First-principles data

DFT-r2SCAN run on KCa4As3O12 in C2/c finished: volume = 14 Å³/atom